{"formula": "tetragonal Y₂Cu₂In", "sg": "P4/mbm, #127", "case": "r2SCAN structure", "xc": "LAK + Boltzmann transport with a constant mean free path", "remark": "the same calculation in r2SCAN missed its lab check", "low-field ordinary Hall constant at 295 K for a field applied along the a direction (positive if hole-like) [×10⁻¹⁰ m³/C]": 1.23, "low-field ordinary R_H (295 K, H ∥ c) [×10⁻¹⁰ m³/C]": 2.11, "ordinary R_H at 295 K (low-field limit, directional average, negative if electron-like) [×10⁻¹⁰ m³/C]": 1.52}